Computed values

Compound	Space group	System	Method	Remark	Polycrystalline transverse sound velocity [km/s]	Debye temperature from elastic constants [K]
tetragonal ordered Al0.5Ga0.5Sb	No. 115	-	PET-OMAD-S (machine-learned potential)	-	2.380	256.8
rhombohedral Al4C3	-	uniaxially strained by +1.6% along [0001]	PBEsol	-	6.164	895.9
Ag2AlInTe4	I-4	-	PET-OMAD-S (machine-learned potential)	-	1.676	177.2
GaBAs2	P-4m2	+2.4% biaxial strain in the (001) plane	PBEsol	-	3.498	435.6
Cs3KH4	Pm-3m	-	PBEsol	-	1.587	169.9
fluorite-type ScH2	No. 225	-	LDA	doubtful	4.833	779.2
cristobalite-type BPO4	-	+1% equibiaxial strain in (001)	PBEsol	-	4.663	686.5
ScIn3N4	Pm-3m	-	PET-OMAD-S (machine-learned potential)	-	3.784	542.5
rhombohedral ordered In0.5Al0.5N	No. 160	-	PBEsol	-	3.701	524.9
cubic ordered LiI0.25Br0.75	No. 221	-	PET-OMAD-S (machine-learned potential)	-	2.131	253.3
Na4H3I	Pm-3m	-	LDA	-	2.510	299.5
tetragonal AlBP2	No. 115	-	PBEsol	-	5.319	700.8